Computed values

HSE06 on r²SCAN+rVV10 geometries run on freestanding HfO₂ membrane with (110) faces and 8 cation layers, derived from the polar oIII polymorph (Pca2_1), polar axis: c, biaxial strain: -3%, adsorbates: none (remark: not checked against measurements; it may have no barrier to the lower form; only metastable) finished: surface energy (mean of both faces, relative to the equally strained crystal) = 1.8 J/m², energy relative to the bulk monoclinic (P21/c) phase without strain = 662.8 meV per cation, magnitude of the difference between its faces' vacuum levels = 0.00 eV
one-shot HSE06 on r²SCAN+rVV10 orbitals and geometries run on freestanding ZrO₂ membrane with (110) faces and 6 cation layers, derived from the tetragonal P42/nmc polymorph, indexed with a = 3.6 Å, b = 3.6 Å, c = 5.2 Å, slab cell relaxed in plane, per-area values normalized to the as-cut area, no adsorbates (remark: not checked against measurements) finished: surface energy (mean of both faces) = 1.7 J/m², energy relative to the bulk monoclinic (P21/c) phase = 558.4 meV per cation, energy of the crystal that it was cut from relative to the bulk monoclinic (P21/c) phase = 96.6 meV per cation
r²SCAN+rVV10 run on a free-standing (111) film of 5 cation layers cut from monoclinic (P21/c) Hf0.5Zr0.5O2, Hf and Zr in alternate planes, 1×2 cell, bare (remark: not checked against measurements) finished: surface energy (mean of both faces) = 1.6 J/m², energy relative to the bulk monoclinic (P21/c) phase = 502.4 meV per cation, magnitude of the difference between its faces' vacuum levels = 0.01 eV